Calculations on Pd3CuBe2 [P4/mmm, tetragonal] with r²SCAN yield a C_abs/V of a small sphere in water (400–700 nm) of 19 μm²/μm³ and a C_abs/V of a small sphere in water (700–1350 nm) of 5.1 μm²/μm³.

Calculations on filled skutterudite NdOs4Sb12 with r²SCAN yield a C_abs/V of a small sphere in water (400–700 nm) of 7.3 μm²/μm³ and a C_abs/V of a small sphere in water (700–1350 nm) of 2.5 μm²/μm³.

Calculations on Y6Bi2Sb3Te [C2/m] with r2SCAN+rVV10 yield a C_abs/V of a small sphere in water (400–700 nm) of 11 μm²/μm³ and a C_abs/V of a small sphere in water (700–1350 nm) of 4.1 μm²/μm³.

With r²SCAN, we obtain for T2-phase Ta5GeB2 a C_abs/V of a small sphere in water (400–700 nm) of 13 μm²/μm³ and a C_abs/V of a small sphere in water (700–1350 nm) of 4.4 μm²/μm³.

With r²SCAN, we obtain for TbNiGe [Pnma, orthorhombic] a C_abs/V of a small sphere in water (400–700 nm) of 15 μm²/μm³ and a C_abs/V of a small sphere in water (700–1350 nm) of 7.0 μm²/μm³.

Calculations on Mg3Zn9Al2 [Immm, orthorhombic] with r²SCAN yield a C_abs/V of a small sphere in water (400–700 nm) of 6.6 μm²/μm³ and a C_abs/V of a small sphere in water (700–1350 nm) of 2.7 μm²/μm³.

Calculations on Pt12Zn3Ge [P4/mmm] with r²SCAN yield a C_abs/V of a small sphere in water (400–700 nm) of 11 μm²/μm³ and a C_abs/V of a small sphere in water (700–1350 nm) of 4.2 μm²/μm³.

With r²SCAN, we obtain for MgRh2Sb [Fm-3m, cubic] a C_abs/V of a small sphere in water (400–700 nm) of 16 μm²/μm³ and a C_abs/V of a small sphere in water (700–1350 nm) of 9.2 μm²/μm³.